Formula & Space group & Method & Result & experiment \\
\hline
1T-MnSe$_{2}$ & - & r2SCAN+rVV10 & density of states within about 0.4 eV of the Fermi level 0.283 states/eV per atom; spin polarisation near the Fermi level 75.44 %; largest spin moment on one atom 3.425 μB & MnSe2 (cubic, Pa-3): ordered moment 5 μB (for Mn, 4.2 K) \\
Hf$_{3}$ZrZn$_{2}$N$_{2}$ & Cm & HSE & density of states within about 0.4 eV of the Fermi level 0.312 states/eV per atom; energy of mixing from Hf2ZnN and Zr2ZnN in the R-3m structure -2.503 meV/atom & - \\
LaLuAg2O2 & Imma & rev-vdW-DF2 & density of states within about 0.4 eV of the Fermi level 0.258 states/eV per atom & - \\
Ga$_{4}$AlP$_{2}$N$_{2}$Sb & Imm2 & GGA-PBEsol & density of states within about 0.4 eV of the Fermi level 0.091 states/eV per atom; highest zone-centre vibration of the computed cell 644.5 cm⁻¹ & - \\
Zr$_{8}$Co$_{2}$NiPd & P422 & GGA-PBEsol & density of states within about 0.4 eV of the Fermi level 1.198 states/eV per atom & - \\
Hf$_{2}$SnPtTe$_{8}$ & P3m1 & EV93 & density of states within about 0.4 eV of the Fermi level 0.284 states/eV per atom & - \\
Mg$_{2}$GaSi & C2 & WC & density of states within about 0.4 eV of the Fermi level 0.230 states/eV per atom & - \\
GeTeSe & P3m1 & optB88-vdW & density of states within about 0.4 eV of the Fermi level 0.582 states/eV per atom & - \\
Zr$_{8}$SnGe$_{3}$ & I4mm & HSE & density of states within about 0.4 eV of the Fermi level 0.594 states/eV per atom; energy of mixing from Zr2Ge and Zr2Sn in the P4/nmm structure 17.68 meV/atom & - \\
Pt$_{3}$Se$_{4}$S$_{4}$ & R3 & sX-LDA & density of states within about 0.4 eV of the Fermi level 0.403 states/eV per atom & - \\
Pb$_{2}$GeSiS$_{8}$ & C2/m & GGA-PBEsol & density of states within about 0.4 eV of the Fermi level 0.390 states/eV per atom & - \\
Hf$_{2}$ZrTa$_{3}$Mn$_{6}$ & Cmmm & r²SCAN & density of states within about 0.4 eV of the Fermi level 0.730 states/eV per atom; spin polarisation near the Fermi level -51.61 %; largest spin moment on one atom 0.571 μB & - \\